## dissociation step *MoO(OH)I2 → *MoOI2 + *OH on the (111) facet of Mo
r2SCAN+rVV10//rev-vdW-DF2 results
remark: this method puts whole depositions too far uphill; a bond is so stretched that an adsorbate may be little more than its pieces
reaction energy E_rxn, non-interacting separate adsorbates: 0.11 eV

## dissociation of adsorbed CH3OH into adsorbed CH2OH and H on Cl-precovered Rh(111) (6.0 Cl atoms per nm²), slab area 1.01 × 10⁻¹⁴ cm² per cell
rev-vdW-DF2 results
remark: not checked against measurements
reaction energy E_rxn, non-interacting separate adsorbates: 0.17 eV

## dissociation of adsorbed COOH into adsorbed CO2 and H on O-precovered Ru(0001) (11.8 O atoms per nm²), slab area 1.02 × 10⁻¹⁴ cm² per cell
RPBE//rev-vdW-DF2 results
remark: not checked against measurements
reaction energy E_rxn, non-interacting separate adsorbates: -0.72 eV

## dissociation step *CH3NH → *CH3 + *NH on the (110) facet of W
RPBE//rev-vdW-DF2 results
remark: not checked against measurements
reaction energy E_rxn, non-interacting separate adsorbates: -1.21 eV

## H abstraction from CH3OH* by Me-amd* yielding CH3O* and HMe-amd* on the (111) surface of nickel, HMe-amd: N,N'-dimethylacetamidine, Me-amd: N,N'-dimethylacetamidinate
RPBE//rev-vdW-DF2 results
remark: not checked against measurements
reaction energy E_rxn, non-interacting separate adsorbates: 0.16 eV

## the reaction CH3I* → CH3* + I* on N-terminated ε-TaN(10-11)
optB88-vdW//rev-vdW-DF2 results
remark: not checked against measurements
reaction energy E_rxn, non-interacting separate adsorbates: -2.20 eV

## Si(100)-(2×1), with one H on each dimer atom, reaction Si-H* + B2H6 → Si-B2H5* + H2 (ligand exchange on a hydrogen-ended surface), 1.18 nm² cell
RPBE//r2SCAN+rVV10 results
remark: not checked against measurements; other bonds change too
reaction energy ΔE, separated reactants → separated products: 0.34 eV
reaction energy from separated reactants to adsorbed products, before desorption: 0.36 eV
energy required to desorb the gaseous product: -0.02 eV

## amorphous SiO2 with 4.1×10¹⁴ OH/cm², reaction phenol → OPh* + H* (by O-H scission, opening one of the surface's Si-O bonds), 1.45 nm² of surface per supercell
optB88-vdW//r2SCAN+rVV10 results
remark: not checked against measurements; one patch of a glass that a learned potential made; the slab has a lower form
ΔE, separated reactants → adsorbed products: -0.91 eV